Relaxed structures from a DFT study of the aqueous cleavage of the Sn-O bond of Sn(OH)3-OSn(OH)3 (a cluster model of SnO2) by acid hydrolysis with H3O⁺; 6 further explicit waters, hydrolysis

They can include metastable forms and fragments. Learned potentials proposed many of the starting structures.

The products' complex (21 H, 14 O and 2 Sn atoms, charge +1, singlet), relaxed in B3LYP-D4 in a continuum of water:
37
pbc="F F F"
O 2.336 -0.58 2.562
Sn 1.989 0.702 1.014
O -2.471 0.665 -3.702
O 0.072 0.968 1.614
O 1.601 -0.927 -0.311
Sn -1.901 0.147 -1.826
O 1.171 -2.817 1.585
O -0.966 1.935 -1.425
O -2.934 -1.591 -1.867
O -1.525 -2.735 1.074
O -0.035 -0.633 -2.194
O 3.879 0.982 0.394
O 2.422 2.562 2.189
O -3.831 1.175 -1.123
O -1.789 -0.24 0.287
O 1.375 2.028 -0.562
H -0.566 -2.835 1.285
H 3.288 -0.692 2.719
H -0.037 0.685 2.536
H 1.699 -3.627 1.658
H -1.53 2.561 -0.943
H -3.392 -1.688 -2.717
H 1.798 2.747 2.912
H -2.04 1.491 -3.97
H 1.632 -2.125 2.13
H -1.692 -3.351 0.344
H 0.9 -0.807 -1.077
H -0.087 -1.464 -2.692
H 1.972 2.042 -1.328
H 3.315 2.619 2.572
H -4.047 2 -1.591
H -3.856 1.39 -0.174
H 4.235 0.159 0.023
H -1.714 -1.211 0.551
H -1.05 0.251 0.782
H 0.385 1.972 -0.918
H 1.396 -1.76 0.188

The reactants' complex (21 H, 14 O and 2 Sn atoms, charge +1, singlet), relaxed in B3LYP-D4 in a continuum of water:
37
pbc="F F F"
O 1.235 -1.775 1.855
Sn 0.682 0.347 1.774
O -0.147 2.33 1.385
O -1.199 -0.191 2.376
O 0.091 -0.188 -0.156
Sn -1.621 0.069 -1.316
O -0.141 0.846 -2.736
O -1.755 1.968 -0.542
O -3.168 0.22 -2.595
O 2.427 -1.079 -1.181
O -1.264 -1.862 -1.831
O -0.224 -3.247 0.277
O 1.277 0.716 3.66
O 2.425 0.839 0.822
O -2.789 -0.551 0.432
O 1.76 2.16 -1.518
H 1.193 -2.172 2.742
H 0.521 2.988 1.126
H -1.542 0.386 3.077
H -0.502 1.409 -3.441
H -2.669 2.203 -0.313
H -3.578 1.098 -2.549
H 2.763 -0.484 -0.475
H -0.825 2.264 0.602
H 0.614 1.365 -2.289
H 2.634 -1.975 -0.876
H -1.984 -2.244 -2.357
H 0.25 -4.012 -0.082
H 2.562 2.248 -2.056
H 2.173 1.087 3.683
H 0.678 -2.364 1.236
H 3.108 1.183 1.42
H -0.601 -2.77 -0.511
H -3.066 -1.483 0.408
H -2.209 -0.43 1.282
H 2.051 1.715 -0.682
H 0.84 -0.614 -0.65
